Calculated properties

rhombohedral HfTiFe3P2 (R3m)
functional: MACE-MPA-0 (machine-learned potential)
elastic constant C44: 92.77 GPa
Poisson's ratio (Hill average): 0.328
longitudinal speed of sound in a polycrystal: 6.186 km/s
transverse speed of sound in a polycrystal: 3.131 km/s
elastic Debye temperature: 449.2 K

K2PdO2 (Cmc21)
functional: revTPSS
calculated smallest direct gap: 1.703 eV